carbon-doped AlAs (F-43m) with a dopant concentration of 6.8×10²⁰ atoms/cm³ (3.12% of the arsenic replaced), neutral dopants on a regular lattice, r2SCAN cell of the dopant-free crystal, SOC off by LAK on r²SCAN geometries (remark: not checked against measurements) -> dopant-induced VB edge shift (host-core reference) 0.071 eV, VBM spectral weight 98 %, VBM weight on C 1.6 %, host-core-aligned shift of the conduction band minimum (CBM) with doping 0.041 eV, CBM spectral weight 97 %, C-projected weight of the conduction-band edge 1.2 %
GaSb (gallium antimonide), antimony-site vacancy (V<sub>Sb</sub>), N↑ − N↓ equivalent to 1 μB at q = 0 and 0 μB at q = -1 by HSE (remark: one charge is never the lowest (negative U); the same atoms are lower as another defect; one vibration describes it poorly; such values missed their lab check) -> effective vibrational energy ħΩ of the charge 0 state along the 0/-1 configuration coordinate 7 meV, electron–phonon coupling strength (Huang–Rhys factor) in charge state -1, from the geometry of charge state 0 46, effective vibrational energy ħΩ of the charge -1 state along the 0/-1 configuration coordinate 9 meV
diffusion of the interstitial N along the coincidence interface of Al3Sc(111) with O-terminated α-quartz SiO2(0001), near-coincidence 3:4 cell, rotated through 30°, SiO<sub>2</sub> layer under 1.7% and 1.7% in-plane strain by GGA-PBEsol (remark: the same calculation in r2SCAN missed its lab check; an idealized interface; a lower structure may exist) -> defect segregation energy, E<sub>seg</sub>, from the Al<sub>3</sub>Sc bulk to the boundary (negative for attraction) -1.57 eV
amorphous In-Ga-Zn oxide (In:Ga:Zn = 2:1:2), O atom (bonded to 2 In and 1 Ga; 3.09 Å from the defect) at an O vacancy (charge +2; the missing O was bonded to 1 In, 1 Ga and 1 Zn; nearest metals Zn at 2.7 Å, Zn at 2.7 Å, Ga at 2.8 Å, In at 3.1 Å and Ga at 3.6 Å) by LAK on r²SCAN geometries (remark: such values missed their lab check; a learned potential made the glass; includes a lasting rearrangement of the glass; the sign means little, as η is near 1) -> oxygen-17 quadrupolar coupling C_Q -5.51 MHz
a Si dangling bond (backed by one Ge, one O and one Si) near the interface of HfO2/SiO2 on Si0.5Ge0.5(001) strained to Si, 0.4 Å into the Si0.5Ge0.5 from interface 4, the lower (001) face of Si0.5Ge0.5 against SiO2, total charge 0, reaction: Si-H + H′2 → Si-H′ + HH′ by r²SCAN (remark: one path at one site in one model; the products have a lower arrangement; the same calculation in HSE06 missed its lab check) -> barrier height for the reverse reaction 1.65 eV, reaction energy (negative = exothermic) 0.67 eV
HCHO adsorbed on the (0001) surface of ruthenium precovered with 1.3 dmpd per nm², 1.59 nm² cell, dmpd: 2,4-dimethylpentadienyl by RPBE//rev-vdW-DF2 (remark: the same calculation in rev-vdW-DF2 missed its lab check on clean surfaces; the clean surface's cell may differ in width) -> E<sub>ads</sub> − E<sub>ads</sub>(clean surface), positive if weaker -0.02 eV
hydroxylated m-ZrO<sub>2</sub>(-111) slab with 4.5 bridge-bonded OH per nm² of surface, surface Zr atom (bonded to 6 O, and to F of the adsorbate; 1.6 Å below the adsorbate-free surface's top heavy atom) beside intact adsorbed CHF3, adsorbed at a surface density of 0.75 × 10¹⁴ per cm² by r²SCAN ΔSCF on r²SCAN+rVV10 geometries (remark: its lab check passed, but had no case like this; less sure for a transition metal in a compound) -> Zr 3d5/2 core-level shift with respect to the substrate line -0.18 eV, initial-state component of the Zr 3d5/2 binding energy shift with respect to the substrate line -0.30 eV, final-state contribution to the Zr 3d5/2 core-level shift relative to the substrate peak 0.12 eV
amorphous 1:3:2 indium-gallium-zinc oxide, Ga atom (bonded to 4 O; 3.56 Å from the defect) at an O vacancy holding one H (charge -1; as H on metal; the missing O was bonded to 2 Ga and 1 Zn; nearest metals Ga at 1.5 Å, Ga at 1.7 Å, Zn at 2.3 Å, Ga at 3.2 Å and Ga at 3.3 Å) by r²SCAN (remark: not checked against measurements; a learned potential made the glass; metals trap two of the electrons, and in HSE06 such forms are almost never as stable as charge +1; without the cell's charged background, about 0.2 eV higher per unit of positive charge; with the core hole its sign may differ) -> Ga 1s BE shift (initial state only) vs. mean Ga BE of the defect-free film 0.08 eV, initial-state Ga 1s core-level shift (CLS) from the same atom's binding energy in the pristine structure -0.08 eV